Calculations on a (001) slab of Cu2Au (space group #141) (5.7 Å film) with r²SCAN yield an average nearest-neighbour interatomic distance of 2.580 Å, a film thickness measured between the outermost atomic centers of 3.706 Å and a minimum distance between any two atoms of 2.550 Å.